{"compound": "bare (110) face of tungsten", "system": "reaction [C6H13F3NSi]* + Hf(NMe2)4 → NMe2* + [C6H13F3NSi]Hf(NMe2)3* (Hf(NMe2)4 = tetrakis(dimethylamido)hafnium) at a full inhibitor layer of (dimethylamino)dimethyl(3,3,3-trifluoropropyl)silane (bound by SiMe2(C2H4CF3)(NMe2) → SiC6H13NF3* + CH3*; 1.3 per nm²), 1.48 nm² cell", "method": "r2SCAN+rVV10", "remark": "an unconfirmed saddle; the reference layer relaxed to a lower form", "Bader charge of the reacting W atom at the transition state [e]": 0.30, "Bader charge of the reacting Hf atom at the transition state [e]": 2.41}